First-principles data

| Compound | Space group | Theory | Energy of formation [eV per atom] |
|---|---|---|---|
| CdMg3SSe3 | R3m | PBEsol | -1.09 |
| AgCrSnS4 (silver chromium tin sulfide) | P2/m | PET-OMat-S (machine-learned potential) | -0.44 |